Simulation summary

AlSbO4 [I41md, tetragonal] by r²SCAN, quasi-harmonic to first order -> r2SCAN-calculated average linear thermal expansivity at room temperature 4.6 ppm/K, r²SCAN mean coefficient of linear thermal expansion (CLTE) between 300 and 1000 K 6.3 ppm/K, average Grüneisen parameter at room temperature (r2SCAN) 1.07, α_V B_T (300 K, r²SCAN) 2.94 MPa/K
Sc2WO6 [P42/mnm] by r²SCAN, quasi-harmonic to first order -> r2SCAN-calculated average linear thermal expansivity at room temperature 4.8 ppm/K, r²SCAN mean coefficient of linear thermal expansion (CLTE) between 300 and 1000 K 6.1 ppm/K, average Grüneisen parameter at room temperature (r2SCAN) 1.06, α_V B_T (300 K, r²SCAN) 2.80 MPa/K
ordered Hf0.75Zr0.25O2 [I-42m, tetragonal] by r²SCAN, quasi-harmonic to first order -> r2SCAN-calculated average linear thermal expansivity at room temperature 12.0 ppm/K, r²SCAN mean coefficient of linear thermal expansion (CLTE) between 300 and 1000 K 13.2 ppm/K, average Grüneisen parameter at room temperature (r2SCAN) 2.36, α_V B_T (300 K, r²SCAN) 6.64 MPa/K
Tb4MgGa6Al6 [Im-3m] by r²SCAN, quasi-harmonic to first order -> r2SCAN-calculated average linear thermal expansivity at room temperature 14.8 ppm/K, r²SCAN mean coefficient of linear thermal expansion (CLTE) between 300 and 1000 K 15.6 ppm/K, average Grüneisen parameter at room temperature (r2SCAN) 1.64, α_V B_T (300 K, r²SCAN) 3.32 MPa/K